Computed values

## interstitial H in a stack of amorphous Al2O3 between Ru(0001) electrodes, 3.4 Å from the electrode's outer plane at interface 1, in the amorphous Al2O3, 10.5×10¹³ per cm²
r²SCAN results
remark: one site in one model; only its sign was checked against measurements
shift in electron barrier height (positive if the EWF increases): -1.00 eV